Simulation summary

Within r2SCAN meta-GGA, the Al9 Ni1(102) surface (P4/mmm) (no spin) is found to have a work function φ of 4.10 eV.
the Al19 Fe7 Ga5(11-20) surface (R-3) (no spin) was studied in r2SCAN meta-GGA (remark: may be polar), where its specific surface energy equals 1.61 J/m^2.
Within r²SCAN+D4, Hg2 Ra1 Te3 (Cmcm) is found to have an average volume per atom of 34.7 Å³/atom.
Fe3 Nb1 O14 Si2 Sr3 (P321) was studied in r²SCAN+U, where its average volume per atom equals 13.4 Å³/atom.
N6 Ti2 Zn3 Zr1 (P31m) was studied in r²SCANh (remark: without LO-TO splitting), where its ω_max(Γ) equals 713 1/cm.
The (101) surface of Be2InGa3Sn2As8 (P2) was studied in r2SCAN meta-GGA, where its specific surface energy equals 0.74 J/m^2.
Ba2 Hg1 S3 (Pnma) (temperature: 300) was studied in Boltzmann equation in r²SCAN, where its Tr(κL)/3 at 300 K from DFT (r2SCAN) and the Boltzmann transport equation equals 1.14 W/mK, its minimum over directions of the lattice thermal conductivity κl at 300 K from r2SCAN Boltzmann transport equals 0.88 W/mK, its anisotropy factor κ_lat(max)/κ_lat(min) at T = 300 K from the BTE with the r2SCAN meta-GGA equals 1.71, its mean fractional phonon linewidth ⟨Γ/ω⟩ at T = 300 K from r²SCAN equals 4.3 % and its relative coherence contribution to the lattice thermal conductivity at 300 K (r2SCAN) equals 13 %.
Within r²SCAN+U, the (110) surface of ZnNiO2 (P4/mmm) is found to have a specific surface energy of 0.98 J/m^2.